DFT results

Formula, Case, Method, Remark, Result
bare Ru(0001) surface, "reaction Rh(acac)3 → C15H20O6Rh* + H* (by C-H scission; Rh(acac)3 = tris(acetylacetonato)rhodium), 1.57 nm² periodic slab model", r²SCAN+rVV10, -, "q_B(reacting Ru, TS) from Bader charge analysis 0.06 e; q_B(reacting C, TS) from Bader charge analysis -0.09 e; q_B(reacting H, TS) from Bader charge analysis -0.03 e"
amorphous HfO2 with 6.7×10¹⁴ OH/cm², "reaction O-H* + ZnEt2 → O-ZnEt* + C2H6 (ZnEt2 = diethylzinc), A = 1.19 nm², P = 10 Pa", transition-state theory on r²SCAN+rVV10, this method missed its lab check on sticking probabilities; one patch of a glass that a learned potential made, "log10(net TOF / s⁻¹) at 150 °C, without competing reactions 4.2; log10(net TOF / s⁻¹) at 250 °C, without competing reactions 3.5; log10(net TOF / s⁻¹) at 350 °C, without competing reactions 2.8; log10(net TOF / s⁻¹) at 450 °C, without competing reactions 2.3"
bare TiN(100) slab, "inhibitor layer of 2,2,6,6-tetramethyl-3,5-heptanedione (enol) (bound by Hthd → C11H19O2* + ½ H2), 1.78 nm² periodic slab model", rev-vdW-DF2//r²SCAN+rVV10, r2SCAN+rVV10 missed its lab check on layers' densities and losses, reaction energy per molecule for raising the grafting density from 0 to 0.6 nm⁻² -2.17 eV
"amorphous WO3 with 4.1 OH per nm² (a model of tungsten's native oxide), carrying the product of O-H* + Ru(dmpd)2 → O-Ru(dmpd)* + Hdmpd", "reaction Ru(dmpd)* + H2 → RuH* + Hdmpd, 1.46 nm² periodic slab model", rev-vdW-DF2//r²SCAN+rVV10, not checked against measurements; a structure isn't fully relaxed; one patch of a glass that a learned potential made; the precursor's own reaction is doubtful, "ΔE, separated reactants → separated products 3.38 eV; desorption energy E_des of the gas-phase product 3.68 eV"
bare W(110) surface, "MoF6 adsorbed on a full inhibitor layer of butylphosphonic acid (bound by BuPO3H2 → PC4H10O3* + ½ H2; 5.4 per nm²), A = 1.48 nm², P = 10 Pa", transition-state theory on rev-vdW-DF2//r²SCAN+rVV10, "not checked against measurements; each molecule is taken to wait as the bound ion; the adsorbed precursor is ionized, so this holds only at about one per cell; with estimated vibrations", "common logarithm of the fraction of sites occupied by the intact molecule at equilibrium at 400 °C, disregarding reactions -0.1"
"amorphous MoO3 with 4.1 OH per nm² (a model of molybdenum's native oxide), carrying the product of MoOCl4 → MoOCl3* + Cl*", "reaction MoOCl3* + H2 → MoHOCl2* + HCl, 1.46 nm² periodic slab model", r²SCAN+rVV10, not checked against measurements; one patch of a glass that a learned potential made; the precursor's own reaction is doubtful, "adsorbed-product state energy with respect to the isolated reactants 0.97 eV; ΔE, separated reactants → separated products 0.93 eV"
bare Cu(111), "TiI4 adsorbed, 0.88 nm² cell, gas at 10 Pa", transition-state theory on r²SCAN+rVV10, -, "common logarithm of the fraction of sites occupied by the intact molecule at equilibrium at 250 °C, disregarding reactions 0.0"
α-cristobalite SiO2(101) (Si-H coverage 4.9 nm⁻²), "reaction Si-H* + Mo(PhEt)2 → Si-Mo(PhEt)(PhEt·H)* (Mo(PhEt)2 = bis(ethylbenzene)molybdenum), A = 1.63 nm², P = 10 Pa", transition-state theory on r²SCAN+rVV10, this method missed its lab check on sticking probabilities; a lower path may exist; the saddle may be that of another motion; with estimated vibrations, "k_B T² d ln k/dT for the reaction from the adsorbed state at 250 °C 1.76 eV; log10 of the frequency factor for reaction of the adsorbed molecule in s⁻¹ at 250 °C 13.9; log10(k/s⁻¹) from the adsorbed state at 250 °C -3.1; log10 of the forward rate per site in s⁻¹ at 250 °C, ignoring the reverse reaction -12.4"
a-Si3N4 with 4.3 F/nm² and 4.3 NH/nm², "reaction N-H* + Ru(PhEt)(Et-chd) → N-Ru(Et-chd)(PhEt·H)* (Ru(PhEt)(Et-chd) = (1-ethyl-1,4-cyclohexadiene)(ethylbenzene)ruthenium), 1.16 nm² periodic slab model", r²SCAN+rVV10, this method missed its lab check on barriers; a higher saddle may lie on the way; a lower path may exist; crowded by its periodic images; its edge-sharing tetrahedra may be unusually reactive; one patch of a glass that a learned potential made; the slab has a lower form, transition-state energy relative to the adsorbed state 2.38 eV
"GaN(0001), with OH on three in four of the top Ga atoms and H2O on the rest", "reaction O-H* + Hf(NMe2)4 → O-Hf(NMe2)3* + HNMe2 (with further changes of bonds; Hf(NMe2)4 = tetrakis(dimethylamido)hafnium), 1.05 nm² cell, gas at 10 Pa", transition-state theory on optB88-vdW//r²SCAN+rVV10, "r2SCAN+rVV10 missed its lab check on sticking probabilities; a lower path may exist; a lower, reacted state exists; other bonds change too; the polar slab has an unscreened field; the slab has a lower form", "log10(net TOF / s⁻¹) at 150 °C, without competing reactions 3.6; log10(net TOF / s⁻¹) at 250 °C, without competing reactions 1.9; log10(net TOF / s⁻¹) at 350 °C, without competing reactions 0.6; log10(net TOF / s⁻¹) at 450 °C, without competing reactions -0.3"
bare TiSi2(001) in the C54 phase, "reaction [C6H6N]* + MoCl5 → Cl* + [C6H6N]MoCl4 at a full inhibitor layer of aniline (bound by aniline → C6H6N* + H*; 4.5 per nm²), A = 1.57 nm², P = 10 Pa", transition-state theory on optB88-vdW//r²SCAN+rVV10, "not checked against measurements; from a constrained structure, not a true saddle; the adsorbed precursor is ionized, so this holds only at about one per cell; the slab has a lower form; with estimated vibrations", log10(k/s⁻¹) from the adsorbed state at 400 °C -4.7
amorphous Al2O3 surface of 7.2 OH/nm² carrying the O-MoOF3* product of the MoOF4 step O-H* + MoOF4 → O-MoOF3* + HF, "reaction MoOF3* + H2 → MoHF3(OH)*, 1.11 nm² periodic slab model", r²SCAN+rVV10, one patch of a glass that a learned potential made; the slab has a lower form, "q_B(reacting Mo, TS) from Bader charge analysis 2.85 e; q_B(reacting O, TS) from Bader charge analysis -0.92 e"
"disordered RuO2 layer on Ru(0001), with 3.8 OH per nm² (a model of ruthenium's native oxide), carrying the product of O-H* + RuO4 → O-RuO3(OH)*", "H2 adsorbed, 1.57 nm² periodic slab model", rev-vdW-DF2//r²SCAN+rVV10, not checked against measurements; its electronic state is in doubt; one patch of a glass that a learned potential made; the reference surface relaxed to a lower form, E_ads of the molecule (negative = bound) 0.02 eV